Computed values

formula	system	functional	remark	transition level above valence band of 4H-SiC (0/-2) [eV]	transition level below conduction band of 4H-SiC (0/-2) [eV]	transition level above valence band of amorphous SiO2 (0/-2) [eV]	transition level below conduction band of amorphous SiO2 (0/-2) [eV]
interstitial O near the SiO₂/4H-SiC interfaces on both polar faces	7.2 Å into the 4H-SiC from interface 1, the Si face, (0001), of 4H-SiC against SiO2, bonded to 1 C + 2 Si at charge +2, bonded to 4 Si at charge -2	HSE	one site in one model; this method missed its lab check	2.52	0.61	4.59	2.88